{"formula": "K2NiF4-type Ba2ZrO4", "xc": "DFT-HSE06", "magnetic moment [μB per atom]": 0.00}